Calculated properties

Calculations on Cs$_{3}$Zr$_{2}$I$_{9}$ in No. 194 with r2SCAN+rVV10 yield an electron density of states mass of 2.9 m_e, an effective density of conduction states at 300 K of 1.2e+20 per cm³, a distance to the next conduction band of 0.00 eV, a hole mass of 3.4 m_e, a hole density of states mass of 6.2 m_e and an effective density of valence states at 300 K of 3.9e+20 per cm³. Calculations on RbMgScCl$_{6}$ in No. 163 with r2SCAN+rVV10 yield an electron density of states mass of 16 m_e, an effective density of conduction states at 300 K of 1.5e+21 per cm³, a distance to the next conduction band of 0.00 eV, a hole mass of 5.2 m_e, a hole density of states mass of 11 m_e and an effective density of valence states at 300 K of 9.6e+20 per cm³. Calculations on FrKBr$_{2}$ in No. 166 with r2SCAN+rVV10 yield an electron density of states mass of 0.36 m_e, an effective density of conduction states at 300 K of 5.5e+18 per cm³, a distance to the next conduction band of 1.93 eV, a hole mass of 3.5 m_e, a hole density of states mass of 5.0 m_e and an effective density of valence states at 300 K of 2.8e+20 per cm³. Calculations on ordered Ba$_{0.25}$Sr$_{0.75}$CoO$_{3}$ in No. 1 with r2SCAN+U yield an electron density of states mass of 10 m_e, an effective density of conduction states at 300 K of 8.3e+20 per cm³, a distance to the next conduction band of its spin of 0.04 eV, a hole mass of 7.6 m_e, a hole density of states mass of 5.6 m_e and an effective density of valence states at 300 K of 3.3e+20 per cm³. Calculations on ordered SrI$_{0.5}$Cl$_{1.5}$ in No. 38 with r2SCAN+rVV10 yield an electron density of states mass of 0.44 m_e, an effective density of conduction states at 300 K of 7.4e+18 per cm³, a distance to the next conduction band of 0.29 eV, a hole mass of 3.4 m_e, a hole density of states mass of 3.4 m_e and an effective density of valence states at 300 K of 1.6e+20 per cm³. With DFT (r2SCAN), we obtain for NbON in No. 12 an electron density of states mass of 1.7 m_e, an effective density of conduction states at 300 K of 5.7e+19 per cm³, a distance to the next conduction band of 0.43 eV, a hole mass of 2.9 m_e, a hole density of states mass of 7.5 m_e and an effective density of valence states at 300 K of 5.2e+20 per cm³. Calculations on MgAs2O6 in P63/mcm with DFT (r2SCAN) yield an electron density of states mass of 0.39 m_e, an effective density of conduction states at 300 K of 6.2e+18 per cm³, a distance to the next conduction band of 1.15 eV, a hole mass of 2.6 m_e, a hole density of states mass of 15 m_e and an effective density of valence states at 300 K of 1.4e+21 per cm³. With r2SCAN+rVV10, we obtain for C$_{2}$H$_{8}$I$_{2}$N$_{4}$S$_{2}$ in No. 15 an electron density of states mass of 4.5 m_e, an effective density of conduction states at 300 K of 2.4e+20 per cm³, a distance to the next conduction band of 0.00 eV, a hole mass of 1.9 m_e, a hole density of states mass of 2.3 m_e and an effective density of valence states at 300 K of 8.5e+19 per cm³. With r2SCAN+rVV10, we obtain for KPaP2 in R-3m an electron density of states mass of 11 m_e, an effective density of conduction states at 300 K of 9.2e+20 per cm³, a distance to the next conduction band of 0.12 eV, a hole mass of 2.0 m_e, a hole density of states mass of 12 m_e and an effective density of valence states at 300 K of 9.9e+20 per cm³. With DFT (r2SCAN), we obtain for PrGdCu$_{2}$O$_{2}$S$_{2}$ in No. 99 an electron density of states mass of 0.41 m_e, an effective density of conduction states at 300 K of 6.5e+18 per cm³, a distance to the next conduction band of its spin of 0.32 eV, a hole mass of 1.3 m_e, a hole density of states mass of 2.8 m_e and an effective density of valence states at 300 K of 1.2e+20 per cm³. With r2SCAN+U, we obtain for FeTe$_{2}$O$_{5}$ in No. 33 an electron density of states mass of 1.5 m_e, an effective density of conduction states at 300 K of 4.8e+19 per cm³, a distance to the next conduction band of its spin of 0.26 eV, a hole mass of 47 m_e, a hole density of states mass of 21 m_e and an effective density of valence states at 300 K of 2.4e+21 per cm³. Calculations on Cr$_{4}$O$_{3}$F$_{9}$ in No. 1 with r2SCAN+U yield an electron density of states mass of 5.4 m_e, an effective density of conduction states at 300 K of 3.2e+20 per cm³, a distance to the next conduction band of its spin of 0.32 eV, a distance to the conduction bottom of the other spin of 1.53 eV, a hole mass of 7.4 m_e and a hole density of states mass of 7.6 m_e. With r2SCAN+rVV10, we obtain for PtC10N2H8Cl2F2 in P-1 an electron density of states mass of 4.4 m_e, an effective density of conduction states at 300 K of 2.3e+20 per cm³, a distance to the next conduction band of 0.29 eV, a hole density of states mass of 17 m_e, an effective density of valence states at 300 K of 1.7e+21 per cm³ and a distance to the next valence band of 0.28 eV. With DFT (r2SCAN), we obtain for Ag2SO4 in I-42m an electron density of states mass of 0.50 m_e, an effective density of conduction states at 300 K of 8.9e+18 per cm³, a distance to the next conduction band of 4.45 eV, a hole mass of 1.1 m_e, a hole density of states mass of 1.2 m_e and an effective density of valence states at 300 K of 3.2e+19 per cm³. Calculations on C$_{4}$H$_{3}$BrN$_{2}$ in No. 14 with r2SCAN+rVV10 yield an electron density of states mass of 6.1 m_e, an effective density of conduction states at 300 K of 3.8e+20 per cm³, a distance to the next conduction band of 0.00 eV, a hole mass of 2.0 m_e, a hole density of states mass of 3.7 m_e and an effective density of valence states at 300 K of 1.8e+20 per cm³. With r2SCAN+rVV10, we obtain for Cs2PdBr4 in P4/mmm an electron density of states mass of 2.0 m_e, an effective density of conduction states at 300 K of 7.3e+19 per cm³, a distance to the next conduction band of 3.59 eV, a hole mass of 9.0 m_e, a hole density of states mass of 9.8 m_e and an effective density of valence states at 300 K of 7.7e+20 per cm³. Calculations on CuAsS$_{2}$ in No. 148 with DFT (r2SCAN) yield an electron density of states mass of 4.6 m_e, an effective density of conduction states at 300 K of 2.5e+20 per cm³, a distance to the next conduction band of 0.36 eV, a hole mass of 1.3 m_e, a hole density of states mass of 1.7 m_e and an effective density of valence states at 300 K of 5.5e+19 per cm³. Calculations on Tl$_{2}$YUS$_{4}$ in No. 10 with r2SCAN+rVV10 yield an electron density of states mass of 1.6 m_e, an effective density of conduction states at 300 K of 5.2e+19 per cm³, a distance to the next conduction band of its spin of 0.09 eV, a hole mass of 0.70 m_e, a hole density of states mass of 2.8 m_e and an effective density of valence states at 300 K of 1.1e+20 per cm³. Calculations on C$_{14}$H$_{14}$BrNO in No. 2 with r2SCAN+rVV10 yield an electron density of states mass of 8.4 m_e, an effective density of conduction states at 300 K of 6.1e+20 per cm³, a distance to the next conduction band of 0.09 eV, a hole mass of 4.4 m_e, a hole density of states mass of 3.8 m_e and an effective density of valence states at 300 K of 1.8e+20 per cm³. Calculations on Rb6PoO6 in R-3 with DFT (r2SCAN) yield an electron density of states mass of 0.53 m_e, an effective density of conduction states at 300 K of 9.7e+18 per cm³, a distance to the next conduction band of 1.77 eV, a hole mass of 11 m_e, a hole density of states mass of 19 m_e and an effective density of valence states at 300 K of 2.1e+21 per cm³. Calculations on Ba$_{6}$Sb$_{2}$AsN in No. 14 with r2SCAN+rVV10 yield an electron density of states mass of 0.73 m_e, an effective density of conduction states at 300 K of 1.6e+19 per cm³, a distance to the next conduction band of 0.21 eV, a hole mass of 1.1 m_e, a hole density of states mass of 1.9 m_e and an effective density of valence states at 300 K of 6.5e+19 per cm³. With r2SCAN+rVV10, we obtain for KHgAuSe2 in P2/c an electron density of states mass of 0.98 m_e, an effective density of conduction states at 300 K of 2.4e+19 per cm³, a distance to the next conduction band of 0.00 eV, a hole mass of 0.71 m_e, a hole density of states mass of 0.71 m_e and an effective density of valence states at 300 K of 1.5e+19 per cm³. Calculations on Ba$_{3}$U$_{2}$SnS$_{9}$ in No. 164 with r2SCAN+rVV10 yield an electron density of states mass of 13 m_e, an effective density of conduction states at 300 K of 1.2e+21 per cm³, a distance to the next conduction band of its spin of 0.00 eV, a hole mass of 6.9 m_e, a hole density of states mass of 9.5 m_e and an effective density of valence states at 300 K of 7.3e+20 per cm³. With r2SCAN+rVV10, we obtain for C$_{16}$H$_{12}$ClN$_{3}$S in No. 2 an electron density of states mass of 9.7 m_e, an effective density of conduction states at 300 K of 7.5e+20 per cm³, a distance to the next conduction band of 0.02 eV, a hole mass of 3.1 m_e, a hole density of states mass of 4.0 m_e and an effective density of valence states at 300 K of 2e+20 per cm³. With DFT (r2SCAN), we obtain for CuAlTeS in No. 9 an electron density of states mass of 0.36 m_e, an effective density of conduction states at 300 K of 5.5e+18 per cm³, a distance to the next conduction band of 0.00 eV, a hole mass of 0.59 m_e, a hole density of states mass of 0.77 m_e and an effective density of valence states at 300 K of 1.7e+19 per cm³. With r2SCAN+rVV10, we obtain for TlTmIn$_{2}$Cl$_{6}$ in No. 148 an electron density of states mass of 0.94 m_e, an effective density of conduction states at 300 K of 2.3e+19 per cm³, a distance to the next conduction band of 1.07 eV, a hole mass of 3.8 m_e, a hole density of states mass of 5.3 m_e and an effective density of valence states at 300 K of 3.1e+20 per cm³. Calculations on α-GaO(OH) with DFT (r2SCAN) yield an electron density of states mass of 0.31 m_e, an effective density of conduction states at 300 K of 4.4e+18 per cm³, a distance to the next conduction band of 2.20 eV, a hole mass of 4.4 m_e, a hole density of states mass of 9.2 m_e and an effective density of valence states at 300 K of 7e+20 per cm³. With r2SCAN+U, we obtain for β-NiB$_{4}$O$_{7}$ an electron density of states mass of 28 m_e, an effective density of conduction states at 300 K of 3.8e+21 per cm³, a distance to the next conduction band of its spin of 0.00 eV, a hole mass of 2.1 m_e, a hole density of states mass of 3.2 m_e and an effective density of valence states at 300 K of 1.4e+20 per cm³. Calculations on VBO4 in I-4 with DFT (r2SCAN) yield an electron density of states mass of 5.1 m_e, an effective density of conduction states at 300 K of 2.9e+20 per cm³, a distance to the next conduction band of 0.35 eV, a hole mass of 3.5 m_e, a hole density of states mass of 7.5 m_e and an effective density of valence states at 300 K of 5.2e+20 per cm³. With r2SCAN+U, we obtain for NaMoO(PO$_{4}$) in No. 15 an electron density of states mass of 7.2 m_e, an effective density of conduction states at 300 K of 4.8e+20 per cm³, a distance to the next conduction band of its spin of 0.00 eV, a hole mass of 0.41 m_e, a hole density of states mass of 5.9 m_e and an effective density of valence states at 300 K of 3.6e+20 per cm³. Calculations on C$_{4}$H$_{10}$Bi in No. 14 with r2SCAN+rVV10 yield an electron density of states mass of 1.8 m_e, an effective density of conduction states at 300 K of 6.2e+19 per cm³, a distance to the next conduction band of 0.48 eV, a hole mass of 1.7 m_e, a hole density of states mass of 2.2 m_e and an effective density of valence states at 300 K of 8.3e+19 per cm³. With r2SCAN+U, we obtain for Li$_{3}$V$_{2}$(HPO$_{4}$)$_{2}$(PO$_{4}$)$_{2}$ in No. 1 an electron density of states mass of 7.1 m_e, an effective density of conduction states at 300 K of 4.8e+20 per cm³, a distance to the next conduction band of its spin of 0.12 eV, a distance to the conduction bottom of the other spin of 0.91 eV, a hole mass of 16 m_e and a hole density of states mass of 7.6 m_e.